At the r2SCAN level, rhombohedral In<sub>3</sub>LiCs<sub>2</sub>F<sub>12</sub> [R-3m] shows an electron mass m* in the basal (ab) plane of 0.60 mₑ and an electron m* (∥ c) of 0.63 mₑ.
At the r2SCAN level, tetragonal Cr<sub>2</sub>AgYO<sub>8</sub> [I-4m2] shows an electron mass m* in the basal (ab) plane of 1.6 mₑ and an electron m* (∥ c) of 1.8 mₑ.
At the r2SCAN+rVV10 level, orthorhombic Na<sub>8</sub>Sb<sub>2</sub>Se [Immm] shows an electron effective mass m<sub>e</sub>* along the b direction of 0.13 mₑ, an electron m* (∥ c) of 0.16 mₑ and an a-axis electron effective mass of 0.17 mₑ.
According to r2SCAN, BaCe2AgS5 [I4/mcm] has an electron mass m* in the basal (ab) plane of 10 mₑ.
According to r2SCAN, monoclinic CoSr<sub>2</sub>PN [P2<sub>1</sub>/m] has an electron effective mass m<sub>e</sub>* along the b direction of 1.9 mₑ, a m<sub>e</sub>* at 6° from the (100) plane normal of 3.7 mₑ and an electron effective mass along a direction 6° from [001] of 8.2 mₑ.
At the r2SCAN+U level, trigonal SnHfCrO<sub>6</sub> [P-31c] shows an electron mass m* in the basal (ab) plane of 1.6 mₑ and an electron m* (∥ c) of 1.6 mₑ.
At the r2SCAN+rVV10 level, triclinic C<sub>6</sub>H<sub>8</sub>CaN<sub>2</sub>O<sub>8</sub>S<sub>2</sub> [P-1] shows a m<sub>e</sub>* at 18° from the (100) plane normal of 3.0 mₑ, an electron effective mass along a direction 26° from [1−10] of 6.6 mₑ and an electron effective mass along a direction 18° from [01−1] of 15 mₑ.
At the r2SCAN level, tetragonal Sr<sub>2</sub>CuO<sub>5</sub>C [I4/m] shows an electron mass m* in the basal (ab) plane of 0.74 mₑ and an electron m* (∥ c) of 8.7 mₑ.
According to r2SCAN, Ba2Ag2SeSF2 [P4mm] has an electron mass m* in the basal (ab) plane of 0.36 mₑ and an electron m* (∥ c) of 0.49 mₑ.
According to r2SCAN, tetragonal BaNa<sub>6</sub>O<sub>4</sub> [P4<sub>2</sub>/nmc] has an electron mass m* in the basal (ab) plane of 0.42 mₑ and an electron m* (∥ c) of 0.43 mₑ.
According to r2SCAN, monoclinic RbAuSe<sub>2</sub>O<sub>8</sub> [C2/m] has an electron effective mass m<sub>e</sub>* along the b direction of 0.70 mₑ and a m<sub>e</sub>* at 13° from the (100) plane normal of 20 mₑ.
According to r2SCAN+rVV10, triclinic C<sub>42</sub>H<sub>24</sub>N<sub>4</sub> [P-1] has an a-axis electron effective mass of 0.69 mₑ and an electron effective mass at 17° from c* of 13 mₑ.
According to r2SCAN, HgGaAlS4 [I-4] has an electron mass m* in the basal (ab) plane of 0.24 mₑ and an electron m* (∥ c) of 0.36 mₑ.
At the r2SCAN+rVV10 level, RbVH2Cl8 [P-1] shows an electron effective mass at 16° from the b axis of 5.0 mₑ, a m<sub>e</sub>* at 18° from the (100) plane normal of 6.8 mₑ and an electron effective mass at 2° from c* of 18 mₑ.
At the r2SCAN level, tetragonal ScYN<sub>2</sub> [P4/mmm] shows an electron mass m* in the basal (ab) plane of 0.24 mₑ and an electron m* (∥ c) of 0.25 mₑ.
According to r2SCAN, CsLi2BS3 [Pnma] has an electron effective mass m<sub>e</sub>* along the b direction of 0.74 mₑ, an electron m* (∥ c) of 1.8 mₑ and an a-axis electron effective mass of 2.2 mₑ.
At the r2SCAN+rVV10 level, monoclinic C<sub>4</sub>H<sub>8</sub>N<sub>6</sub>O<sub>2</sub> [P2<sub>1</sub>/c] shows an a-axis electron effective mass of 2.9 mₑ and an electron effective mass m<sub>e</sub>* along the b direction of 39 mₑ.
At the r2SCAN+U level, triclinic V<sub>3</sub>TlCs<sub>2</sub>F<sub>12</sub> [P-1] shows an electron effective mass along a direction 8° from [1−10] of 16 mₑ.
According to r2SCAN+rVV10, ScPSe2S2 [P-1] has a m<sub>e</sub>* at 11° from a of 0.62 mₑ, a conduction-band effective mass 7° off the ac-plane normal of 0.94 mₑ and an electron effective mass at 10° from c* of 7.1 mₑ.
At the r2SCAN+rVV10 level, orthorhombic PuSI [Pmmn] shows an electron effective mass m<sub>e</sub>* along the b direction of 2.6 mₑ, an a-axis electron effective mass of 8.8 mₑ and an electron m* (∥ c) of 50 mₑ.
According to r2SCAN+rVV10, tetragonal Pd<sub>2</sub>SeBr<sub>2</sub> [I4<sub>1</sub>/amd] has an electron mass m* in the basal (ab) plane of 1.9 mₑ and an electron m* (∥ c) of 0.45 mₑ.
At the r2SCAN+rVV10 level, monoclinic Ac<sub>2</sub>PmCs<sub>3</sub>Se<sub>6</sub> [C2/m] shows an electron effective mass m<sub>e</sub>* along the b direction of 0.48 mₑ, a m<sub>e</sub>* at 9° from a of 0.50 mₑ and an electron effective mass at 9° from c* of 0.60 mₑ.
At the r2SCAN+rVV10 level, monoclinic HgCa<sub>2</sub>Cl<sub>6</sub> [C2/m] shows an electron effective mass m<sub>e</sub>* along the b direction of 0.51 mₑ, a m<sub>e</sub>* at 8° from a of 0.65 mₑ and an electron effective mass at 8° from c* of 0.75 mₑ.
According to r2SCAN, monoclinic zinc orthoborate [C2/c] has an electron effective mass at 4° from c* of 0.43 mₑ, an electron effective mass m<sub>e</sub>* along the b direction of 0.45 mₑ and a m<sub>e</sub>* at 4° from a of 0.47 mₑ.